Calculated properties

Task: estimate the PBEsol result for Zr4N2SbS [#187] (remark: without LO-TO splitting).
Answer: highest zone-center phonon frequency 518 cm-1

Task: estimate the r2SCAN result for In3Ru [#136] (+2.4% strain applied along the [110] axis).
Answer: energy relative to the unstrained cell 5.250 meV/atom and uniaxial stress, positive in tension 3.073 GPa

Task: estimate the LDA (VWN) result for CuNiPdHf [#47].
Answer: density of states within about 0.2 eV of the Fermi level 0.824 states/eV per atom and mean Fermi velocity 2.768 10⁵ m/s

Q: What does OFR2 give for AuPt2Mo [#123]?
A: The calculated band gap is 0.00 eV.

Task: estimate the PBEsol result for In3Ag2LiO6 [#12] (remark: doubtful).
Answer: static dielectric constant 9.9

Q: What does SevenNet-l3i5 (machine-learned potential) give for LiSiNO [R3m]?
A: The volume is 9.7 Å³/atom.

Task: estimate the PET-OMAD-S (machine-learned potential) result for yttrium oxyselenide (Y2O2Se) [#164] (-3% strain applied along the [11-20] axis).
Answer: volume 16.6 Å³/atom

Task: estimate the HSE06 result for Ti6HfAl [P-6m2] (-0.5% biaxial strain in the (0001) plane).
Answer: lowest optical phonon at the zone centre (negative if imaginary) -85.26 cm⁻¹

Task: estimate the HSE06 result for HfRb2Cl4Br2 [#87].
Answer: formation energy -2.05 eV/atom

Task: estimate the HSE06 result for Al2Rh3Fe [#123].
Answer: net magnetic moment 0.78 μB/atom

Q: What does rev-vdW-DF2 give for GaAgHf [#187]?
A: The elastic constant C13 is 78.88 GPa, the elastic constant C33 is 171.5 GPa, the elastic constant C44 is 57.02 GPa, the Poisson's ratio (Hill average) is 0.292, the longitudinal speed of sound in a polycrystal is 4.226 km/s and the transverse speed of sound in a polycrystal is 2.289 km/s.

Task: estimate the r2SCAN+D3(BJ) result for Pt2S2SeTe [#1].
Answer: volume 20.2 Å³/atom

Q: What does PBEsol give for ZrCaP2O8 [#164]?
A: The mean electron effective mass is 0.70 m_e.

Q: What does r2SCAN give for HgCdSe2 [#8] (ε_biax = -1.5% in the (001) plane)?
A: The energy relative to the unstrained cell is 2.392 meV/atom and the mean in-plane stress, positive in tension is -0.881 GPa.

Q: What does r2SCAN give for LaAuO2 [#194] (remark: doubtful)?
A: The mean electronic relative permittivity is 7.143 and the long-wavelength refractive index (mean over directions) is 2.673.

Task: estimate the PBEsol result for AgCuSrGeS3Se [#1].
Answer: calculated band gap 0.63 eV

Q: What does PBEsol give for NiRuBaAs2 [#119]?
A: The elastic constant C33 is 104.8 GPa, the elastic constant C44 is 43.49 GPa, the Poisson's ratio (Hill average) is 0.284, the longitudinal speed of sound in a polycrystal is 4.319 km/s, the transverse speed of sound in a polycrystal is 2.373 km/s and the elastic Debye temperature is 290.9 K.

Task: estimate the HSE06 result for AlSc6N7 [#71] ((001)-plane biaxial strain: +1.6%, cell clamped out of plane).
Answer: lowest optical phonon at the zone centre (negative if imaginary) -157.2 cm⁻¹

Q: What does mBEEF give for YInNa2IBr5 [#1] (remark: doubtful)?
A: The hole mass (harmonic mean over directions) is 5.249 m_e.

Q: What does HSE06 give for Pt3AgCa2 [#166]?
A: The bulk modulus is 116 GPa.

Task: estimate the PBEsol result for Ag2CaGe2 [#139].
Answer: formation energy -0.35 eV/atom

Task: estimate the r2SCAN result for TiAg2MgS4 [#121].
Answer: mean electron effective mass 1.29 m_e

Task: estimate the AM05 result for Al2Ga2N3As [Cm].
Answer: density of states within about 0.4 eV of the Fermi level 0.047 states/eV per atom

Q: What does HISS give for GaIn2AsPSb [#8] (+3.38% shear, axes [100] and [010])?
A: The calculated band gap is 0.87 eV.

Task: estimate the HISS result for PdNiCa2 [#71].
Answer: volume 21.3 Å³/atom

Task: estimate the r2SCAN result for TlHg2LiTe2Se2 [#5].
Answer: lowest optical phonon at the zone centre (negative if imaginary) 21.89 cm⁻¹

Q: What does r2SCAN+rVV10 give for LaPd4Zn2 [I4/mmm]?
A: The density of states within about 0.2 eV of the Fermi level is 0.362 states/eV per atom.

Task: estimate the rVV10 result for Ga4Te3Se [#6] (+1.5% shear, axes [100] and [010]).
Answer: energy relative to the unstrained cell 0.539 meV/atom and shear stress 0.381 GPa

Task: estimate the rev-vdW-DF2 result for Ru2LaSiAs [#107] (under 2 GPa pressure).
Answer: calculated band gap 0.00 eV

Q: What does SG4 give for tantalum hemihydride (Ta2H) [#141]?
A: The calculated band gap is 0.00 eV.

Q: What does PET-OMat-S (machine-learned potential) give for Ta2GeC [#160] (remark: without LO-TO splitting)?
A: The highest zone-center phonon frequency is 624 cm-1.

Task: estimate the SevenNet-l3i5 (machine-learned potential) result for NiNb5 [#123].
Answer: lowest optical phonon at the zone centre (negative if imaginary) 64.30 cm⁻¹